| Formula | Space group | Case | Method | Remark | Result |
|---|---|---|---|---|---|
| NbNiTe5 | Cmcm, orthorhombic | r2SCAN-optimized geometry with lattice parameters a < b < c | LAK + Boltzmann transport with a constant mean free path | the same calculation in r2SCAN missed its lab check; without dispersion, so weakly bound layers or chains may lie too far apart; so anisotropic that a polycrystal's value can lie far from the mean | apparent carrier conc. n_Hall at 295 K (from magnitude of avg. RH) 0.674 ×10²² cm⁻³; Hall mobility per nm of mean free path at 295 K 2.43 cm²/(V s) |
| gaseous AlCl(NHtBu) | - | name: (tert-butylamido)chloroaluminium | ωB97M-V without VV10//ωB97X-D3(BJ) | - | molecular dipole moment 2.83 D |
| NiAl (nickel monoaluminide) | Pm-3m, cubic | one P atom captured by the Al monovacancy, P coordinated by 8 Ni and 6 Al, vacancy formation energy included, P referenced to P2 gas and removed Al to elemental Al | PBEsol on rescaled r²SCAN geometries | not checked against measurements | solution energy E_sol excluding zero-point energy -0.34 eV; solution energy E_sol with r²SCAN ZPE -0.32 eV |
| SiBr2I* → SiBrI* + Br* on the Si-terminated TaSi2(10-12) surface | - | - | r²SCAN+rVV10//rev-vdW-DF2 | not checked against measurements | reaction energy at infinite separation of the adsorbed species -0.38 eV |
| α-cristobalite SiO2(101) surface with 4.9 single silanol groups per nm² | - | O atom (in C7H9O2Si; bonded to H and Si; accepting an H bond from O, donating an H bond to O) of the adsorbed product of the step O-SiPh(OMe)2* + H2O → O-SiPh(OH)(OMe)* + MeOH (earlier: SiPh(OMe)3 binds at O-H and loses OMe as MeOH), adsorbate coverage of 0.61 per nm² | HSE06 ΔSCF on r²SCAN+rVV10 geometries | its lab check passed, but had no case like this; the product may have lower forms | O 1s core ionization energy (relative to the vacuum level of the surface with no adsorbate, calibrated using one experimental peak) 538.36 eV; O 1s BE shift from the substrate signal 0.41 eV |
| gaseous Mo(EtCp)(CO)(NO) | - | name: carbonyl(ethylcyclopentadienyl)(nitrosyl)molybdenum | ωB97M-V//ωB97X-D3(BJ) | - | multiplicity of the most stable spin state 1 |
| amorphous HfO2 with 6.7 OH per nm² | - | reaction O-H* + ZrCl4 → O-ZrCl3* + HCl (first ligand exchange), 1.19 nm² cell | r²SCAN+rVV10 | one patch of a glass that a learned potential made; the saddle may be that of another motion | R(H-Cl) in the transition-state geometry, new bond 1.30 Å; R(Zr-O) in the transition-state geometry, new bond 1.90 Å; TS bond length of the O–H bond that is cleaved 2.33 Å; TS bond length of the Zr–Cl bond that is cleaved 3.98 Å; lower bound on the size of the imaginary frequency along the reaction coordinate at the TS 219 cm-1 |
| the reaction CH2OH* → HCHO* + H* on Al/Co-terminated CoAl(110) | - | - | rev-vdW-DF2 | this method missed its lab check | activation barrier relative to the adsorbed reactant 0.66 eV |